r2SCAN+rVV10 predicts that an SnS-type monolayer of SiS (in a form with no polar shift, on its own relaxed lattice) (remark: not checked against measurements; the gap closes away from the polar form, so it's sensitive to the k-mesh; the gap closes, so it's sensitive to the k-mesh) has an E_tot w.r.t. the polar form of 538.53 meV per 4-atom cell.